First-principles data

According to r2SCAN+U, MgNiTeO6 (P-31c) has a density of 5.37 g/cm³ and an energy above competing phases of 56 meV/atom.
At the r²SCAN level, tetragonal La$_{2}$MoO$_{6}$ (I$\bar{4}$2m) shows a density of 5.23 g/cm³, an energy above competing phases of 84 meV/atom and a cohesive energy of 6.49 eV/atom.
According to r²SCAN, rhombohedral Cu$_{5}$Na$_{2}$S$_{5}$ (R3m) has a density of 4.25 g/cm³, an energy above competing phases of 23 meV/atom, a cohesive energy of 3.59 eV/atom and a states at Fermi level of 0.64 per eV per atom.
According to r²SCAN, cubic KPbPt (P2$_{1}$3) has a density of 7.47 g/cm³, a cohesive energy of 3.39 eV/atom and a states at Fermi level of 0.42 per eV per atom.
At the PBE level, PbLa3N (No. 221) shows a density of 7.81 g/cm³, a cohesive energy of 5.10 eV/atom and a states at Fermi level of 0.68 per eV per atom.
According to r²SCAN, CoZnNa2O4 (No. 7) has a density of 3.63 g/cm³, an energy above competing phases of 31 meV/atom and a cohesive energy of 3.95 eV/atom.
According to r²SCAN, rhombohedral O$_{9}$Os$_{2}$Rb$_{2}$ (R$\bar{3}$m) has a density of 4.31 g/cm³, an energy above competing phases of 111 meV/atom and a cohesive energy of 4.53 eV/atom.
At the PBE level, LiCaAuGe (F-43m) shows a density of 6.88 g/cm³, an energy above competing phases of 105 meV/atom, a cohesive energy of 3.09 eV/atom and a states at Fermi level of 0.079 per eV per atom.
At the LAK level, orthorhombic Ba$_{3}$Cs$_{4}$Mg$_{10}$P$_{10}$ (Amm2) shows a density of 3.35 g/cm³ and an energy above competing phases of 32 meV/atom.
According to PBE, beta-MgPd$_{3}$ has a density of 9.12 g/cm³, an energy above competing phases of 8 meV/atom, a cohesive energy of 3.63 eV/atom and a states at Fermi level of 1.05 per eV per atom.
According to r2SCAN+rVV10, CsAu3S2 (Cmcm) has a density of 6.84 g/cm³ and a cohesive energy of 3.53 eV/atom.
At the r²SCAN level, tetragonal CaH$_{4}$V (P4/mmm) shows a density of 2.84 g/cm³, an energy above competing phases of 106 meV/atom, a cohesive energy of 3.05 eV/atom and a states at Fermi level of 0.17 per eV per atom.
At the r2SCAN+rVV10 level, trigonal B$_{2}$F$_{8}$Zn (P$\bar{3}$) shows a density of 3.15 g/cm³, an energy above competing phases of -21 meV/atom and a cohesive energy of 4.89 eV/atom.
According to r2SCAN+D4, trigonal NbTaTe$_{4}$ (P$\bar{3}$m1) has a density of 7.85 g/cm³ and an energy above competing phases of 34 meV/atom.
According to r2SCAN+U, orthorhombic KO$_{4}$V$_{2}$ (Pmmn) has a density of 3.58 g/cm³ and an energy above competing phases of 28 meV/atom.
According to r2SCAN+rVV10, tetragonal Au$_{2}$PbSSe (P4$_{1}$) has a density of 9.53 g/cm³ and a cohesive energy of 3.56 eV/atom.
According to r²SCAN, orthorhombic AlBO$_{8}$V$_{2}$ (P2$_{1}$2$_{1}$2$_{1}$) (ISPIN = 1) has a density of 2.28 g/cm³ and a cohesive energy of 6.12 eV/atom.
According to r²SCAN, rhombohedral NaNi$_{2}$O$_{4}$ (R$\bar{3}$m) has a density of 4.44 g/cm³ and a cohesive energy of 4.35 eV/atom.
According to r²SCAN, tetragonal Al$_{2}$Co$_{2}$FeTi (I4/mmm) has a density of 6.45 g/cm³, an energy above competing phases of 8 meV/atom, a cohesive energy of 4.81 eV/atom and a states at Fermi level of 0.14 per eV per atom.
At the PBE level, orthorhombic Ni$_{4}$Sc$_{2}$Si$_{4}$Zr (Immm) shows a density of 5.58 g/cm³, a cohesive energy of 5.57 eV/atom and a states at Fermi level of 0.63 per eV per atom.
According to r2SCAN+rVV10, orthorhombic O$_{4}$Te$_{10}$Th$_{3}$Y$_{3}$ (Amm2) has a density of 7.75 g/cm³, an energy above competing phases of 50 meV/atom, a cohesive energy of 5.54 eV/atom and a states at Fermi level of 0.35 per eV per atom.
At the r²SCAN level, triclinic Co$_{3}$Cu$_{4}$K$_{4}$S$_{8}$ (P1) shows a density of 3.69 g/cm³, an energy above competing phases of 14 meV/atom, a cohesive energy of 3.75 eV/atom and a states at Fermi level of 0.22 per eV per atom.
At the r²SCAN level, tetragonal LaRu$_{2}$Si$_{2}$ (I4/mmm) shows a density of 7.38 g/cm³, a cohesive energy of 6.12 eV/atom and a states at Fermi level of 0.37 per eV per atom.
At the r²SCAN level, tetragonal PPt$_{5}$Y (P4/mmm) shows a density of 15.89 g/cm³, an energy above competing phases of -10 meV/atom, a cohesive energy of 6.00 eV/atom and a states at Fermi level of 0.21 per eV per atom.